r2SCAN predicts that Sr2NiGa3 (space group Pmm2) has a worst-axis resistivity scaling figure of merit ρ0 × λ of 21.9 ×10⁻¹⁶ Ω m².
r2SCAN predicts that Hf3VMn8 (space group Cm) has a worst-axis resistivity scaling figure of merit ρ0 × λ of 35.9 ×10⁻¹⁶ Ω m² and a charge-current spin polarization Pj of 20 %.